* V2W2MoO14 (space group #1), (0 0 1) facet: r2SCAN+rVV10 semi-local DFT ionization potential (IP) 9.05 eV, electron affinity (semilocal DFT) 7.01 eV
* Ac2GaN3 (space group #15), (0 1 0) facet: r2SCAN+rVV10 (remark: about 1.3 eV more on a face of like energy) semi-local DFT ionization potential (IP) 2.28 eV, electron affinity (semilocal DFT) 0.18 eV
* Li2HfCl6 (space group #162), (10-10) facet: r2SCAN+rVV10 semi-local DFT ionization potential (IP) 7.31 eV, electron affinity (semilocal DFT) 3.15 eV
* Ba3PO2N2H (space group #15), (1 1 1) facet: r2SCAN meta-GGA (remark: about 1.7 eV more on a face of like energy) semi-local DFT ionization potential (IP) 1.90 eV, electron affinity (semilocal DFT) -1.05 eV
* Cd2GeS4 (space group #82), (1 1 2) facet: r2SCAN+rVV10 (remark: from the mean of two faces 0.5 eV apart) semi-local DFT ionization potential (IP) 6.83 eV, electron affinity (semilocal DFT) 4.56 eV
* SbO(AsO4) (space group #19), (0 1 0) facet, atoms: as cut: r2SCAN+rVV10 semi-local DFT ionization potential (IP) 8.55 eV, electron affinity (semilocal DFT) 5.65 eV
* BiGaF8 (space group #12), (1 0 0) facet: r2SCAN+rVV10 semi-local DFT ionization potential (IP) 10.41 eV, electron affinity (semilocal DFT) 8.00 eV
* Li3TlGa2O6 (space group #162), (0001) facet: r2SCAN+rVV10 semi-local DFT ionization potential (IP) 6.93 eV, electron affinity (semilocal DFT) 4.99 eV